Relaxed structures from a DFT study of CH3C(C)C(C)CH2 adsorbed on Al/Ru-terminated RuAl(110)

They can include metastable forms and reference structures, such as a clean host or a free molecule. Learned potentials proposed many of the starting structures, and made any amorphous part.

A slab (Al32C6H5Ru32), relaxed in rev-vdW-DF2 with the first 32 atoms held:
75
Lattice="10.3674 0 0 -3.4558 9.7744 0 0 0 25" pbc="T T F"
Ru 0.864 1.222 6
Al 3.456 1.222 6
Ru 6.048 1.222 6
Al 8.639 1.222 6
Al 0 3.665 6
Ru 2.592 3.665 6
Al 5.184 3.665 6
Ru 7.776 3.665 6
Ru -0.864 6.109 6
Al 1.728 6.109 6
Ru 4.32 6.109 6
Al 6.912 6.109 6
Al -1.728 8.553 6
Ru 0.864 8.553 6
Al 3.456 8.553 6
Ru 6.048 8.553 6
Al 0 0 8.116
Ru 2.592 0 8.116
Al 5.184 0 8.116
Ru 7.776 0 8.116
Ru -0.864 2.444 8.116
Al 1.728 2.444 8.116
Ru 4.32 2.444 8.116
Al 6.912 2.444 8.116
Al -1.728 4.887 8.116
Ru 0.864 4.887 8.116
Al 3.456 4.887 8.116
Ru 6.048 4.887 8.116
Ru -2.592 7.331 8.116
Al 0 7.331 8.116
Ru 2.592 7.331 8.116
Al 5.184 7.331 8.116
Ru 0.852 1.2 10.184
Al 3.445 1.209 10.241
Al 8.623 1.209 10.226
Ru 6.008 1.251 10.246
Al -0.016 3.646 10.222
Ru 2.59 3.65 10.202
Al 5.2 3.667 10.213
Ru 7.767 3.669 10.235
Ru -0.834 6.088 10.233
Al 1.721 6.123 10.235
Al 6.951 6.118 10.175
Ru 4.356 6.157 10.176
Al -1.735 8.537 10.233
Ru 6.04 8.545 10.206
Ru 0.867 8.552 10.228
Al 3.444 8.587 10.189
Al 3.524 4.944 12.05
Ru 2.547 0.004 12.327
Al 1.68 2.421 12.267
Al 6.955 2.384 12.324
Ru 9.512 2.394 12.318
Ru 7.736 7.24 12.311
Al -0.067 7.356 12.313
Ru 4.258 9.708 12.313
Al 6.881 9.721 12.35
Al 5.138 0.001 12.368
Al -1.666 4.837 12.371
Ru 0.937 4.883 12.433
Ru 6.053 4.887 12.423
Al 5.185 7.338 12.368
Ru 2.591 7.296 12.466
Ru 4.279 2.461 12.551
C 4.802 4.128 13.632
C 2.271 5.779 13.624
C 3.605 3.721 14.319
C 2.359 4.599 14.413
C 3.661 2.347 14.728
H 2.744 1.856 15.066
H 4.579 1.981 15.191
C 1.596 4.489 15.718
H 0.761 5.201 15.731
H 1.189 3.478 15.859
H 2.265 4.708 16.569

A slab (Al32C6H5Ru32), relaxed in rev-vdW-DF2 with the first 32 atoms held:
75
Lattice="10.3674 0 0 -3.4558 9.7744 0 0 0 25" pbc="T T F"
Ru 0.864 1.222 6
Al 3.456 1.222 6
Ru 6.048 1.222 6
Al 8.639 1.222 6
Al 0 3.665 6
Ru 2.592 3.665 6
Al 5.184 3.665 6
Ru 7.776 3.665 6
Ru -0.864 6.109 6
Al 1.728 6.109 6
Ru 4.32 6.109 6
Al 6.912 6.109 6
Al -1.728 8.553 6
Ru 0.864 8.553 6
Al 3.456 8.553 6
Ru 6.048 8.553 6
Al 0 0 8.116
Ru 2.592 0 8.116
Al 5.184 0 8.116
Ru 7.776 0 8.116
Ru -0.864 2.444 8.116
Al 1.728 2.444 8.116
Ru 4.32 2.444 8.116
Al 6.912 2.444 8.116
Al -1.728 4.887 8.116
Ru 0.864 4.887 8.116
Al 3.456 4.887 8.116
Ru 6.048 4.887 8.116
Ru -2.592 7.331 8.116
Al 0 7.331 8.116
Ru 2.592 7.331 8.116
Al 5.184 7.331 8.116
Ru 0.867 1.224 10.221
Al 3.461 1.231 10.205
Ru 6.074 1.191 10.249
Al 8.687 1.28 10.159
Al 0.007 3.68 10.211
Ru 2.589 3.667 10.204
Al 5.178 3.654 10.216
Ru 7.775 3.667 10.24
Ru -0.859 6.112 10.213
Al 1.722 6.105 10.211
Ru 4.327 6.101 10.22
Al 6.926 6.106 10.208
Al -1.72 8.545 10.215
Al 3.414 8.48 10.161
Ru 0.859 8.561 10.233
Ru 6.041 8.558 10.227
Ru 4.365 9.761 12.201
Ru 2.583 0.027 12.304
Ru 4.235 2.473 12.306
Al 6.775 2.522 12.341
Ru 0.866 4.906 12.318
Ru 6.032 4.924 12.303
Ru -2.585 7.316 12.306
Al 5.223 7.302 12.329
Al -3.387 9.737 12.323
Al 5.104 0.067 12.381
Al 1.65 2.464 12.357
Al -1.71 4.879 12.364
Al 3.434 4.925 12.357
Al 0.008 7.343 12.374
Ru 9.391 2.357 12.466
Ru 2.631 7.427 12.451
C 8.127 1.324 13.603
C 3.159 8.979 13.652
C 7.558 1.003 14.925
C 3.21 9.6 14.884
H 1.799 8.3 15.835
C 7.865 1.71 16.044
H 8.528 2.574 15.982
C 2.48 9.12 16.101
H 5.35 0.157 16.562
H 3.183 8.746 16.864
H 7.476 1.434 17.025

A slab (Al32C6H5Ru32), relaxed in rev-vdW-DF2 with the first 32 atoms held:
75
Lattice="10.3674 0 0 -3.4558 9.7744 0 0 0 25" pbc="T T F"
Ru 0.864 1.222 6
Al 3.456 1.222 6
Ru 6.048 1.222 6
Al 8.639 1.222 6
Al 0 3.665 6
Ru 2.592 3.665 6
Al 5.184 3.665 6
Ru 7.776 3.665 6
Ru -0.864 6.109 6
Al 1.728 6.109 6
Ru 4.32 6.109 6
Al 6.912 6.109 6
Al -1.728 8.553 6
Ru 0.864 8.553 6
Al 3.456 8.553 6
Ru 6.048 8.553 6
Al 0 0 8.116
Ru 2.592 0 8.116
Al 5.184 0 8.116
Ru 7.776 0 8.116
Ru -0.864 2.444 8.116
Al 1.728 2.444 8.116
Ru 4.32 2.444 8.116
Al 6.912 2.444 8.116
Al -1.728 4.887 8.116
Ru 0.864 4.887 8.116
Al 3.456 4.887 8.116
Ru 6.048 4.887 8.116
Ru -2.592 7.331 8.116
Al 0 7.331 8.116
Ru 2.592 7.331 8.116
Al 5.184 7.331 8.116
Al 3.449 1.228 10.215
Ru 6.046 1.222 10.209
Al 8.641 1.216 10.21
Ru 7.758 3.64 10.193
Al -0.009 3.656 10.237
Ru 2.553 3.674 10.243
Al 5.151 3.65 10.219
Ru -0.865 6.099 10.207
Al 1.753 6.105 10.198
Ru 4.318 6.112 10.197
Al 6.884 6.106 10.189
Ru 6.074 8.549 10.229
Ru 0.89 8.584 10.175
Al 3.488 8.57 10.221
Ru 0.862 1.225 10.257
Al -1.722 8.566 10.25
Al 0.221 7.296 12.114
Al 8.418 4.942 12.185
Ru 7.799 0.069 12.314
Al 10.334 0.073 12.333
Al 1.774 2.345 12.342
Ru 4.306 2.361 12.316
Ru 5.944 4.901 12.289
Ru 2.716 7.317 12.292
Al 6.88 2.465 12.354
Al 3.461 4.816 12.351
Ru -2.573 7.315 12.384
Al 5.231 7.391 12.361
Al 1.769 9.745 12.357
Ru -0.866 2.637 12.484
Ru 0.932 4.931 12.492
Ru -0.835 9.574 12.527
C -0.583 4.171 13.639
C -1.145 7.933 13.613
C -0.349 5.483 14.202
C -1.379 6.66 14.249
C 1.014 5.668 14.608
H 1.343 6.678 14.88
H 1.534 4.854 15.116
C -2.163 6.609 15.554
H 7.46 7.414 15.592
H 7.687 5.642 15.651
H -1.478 6.717 16.413

A slab (Al32C6H5Ru32), relaxed in rev-vdW-DF2 with the first 32 atoms held:
75
Lattice="10.3674 0 0 -3.4558 9.7744 0 0 0 25" pbc="T T F"
Ru 0.864 1.222 6
Al 3.456 1.222 6
Ru 6.048 1.222 6
Al 8.639 1.222 6
Al 0 3.665 6
Ru 2.592 3.665 6
Al 5.184 3.665 6
Ru 7.776 3.665 6
Ru -0.864 6.109 6
Al 1.728 6.109 6
Ru 4.32 6.109 6
Al 6.912 6.109 6
Al -1.728 8.553 6
Ru 0.864 8.553 6
Al 3.456 8.553 6
Ru 6.048 8.553 6
Al 0 0 8.116
Ru 2.592 0 8.116
Al 5.184 0 8.116
Ru 7.776 0 8.116
Ru -0.864 2.444 8.116
Al 1.728 2.444 8.116
Ru 4.32 2.444 8.116
Al 6.912 2.444 8.116
Al -1.728 4.887 8.116
Ru 0.864 4.887 8.116
Al 3.456 4.887 8.116
Ru 6.048 4.887 8.116
Ru -2.592 7.331 8.116
Al 0 7.331 8.116
Ru 2.592 7.331 8.116
Al 5.184 7.331 8.116
Ru 0.859 1.219 10.195
Al 3.45 1.198 10.207
Ru 6.029 1.231 10.224
Al 8.633 1.227 10.233
Ru 2.571 3.634 10.195
Al -0.024 3.651 10.191
Al 5.196 3.657 10.234
Ru 7.76 3.68 10.224
Ru -0.844 6.108 10.229
Al 1.724 6.112 10.228
Ru 4.342 6.139 10.196
Al 6.932 6.122 10.208
Ru 0.872 8.534 10.229
Al -1.734 8.557 10.23
Al 3.462 8.58 10.192
Ru 6.048 8.558 10.195
Al 3.465 4.88 12.069
Ru 2.598 0.028 12.312
Al 10.352 0.011 12.345
Al 1.722 2.418 12.325
Al 6.979 2.396 12.321
Ru -0.826 2.49 12.314
Al 5.206 7.344 12.325
Ru 7.751 7.317 12.312
Al -0.059 7.373 12.333
Ru 4.289 9.723 12.313
Al 5.17 0.005 12.371
Ru 4.329 2.475 12.433
Ru 0.901 4.895 12.435
Ru 6.021 4.867 12.433
Al 8.63 4.899 12.371
Ru 2.597 7.293 12.435
C 4.675 4.023 13.625
C 2.257 5.735 13.581
C 4.093 4.447 14.827
C 2.888 5.295 14.851
H 5.617 3.408 15.927
C 2.317 5.701 16.021
H 1.425 6.327 16.007
C 4.728 4.019 16.124
H 4.024 3.425 16.73
H 5.029 4.894 16.722
H 2.725 5.419 16.991
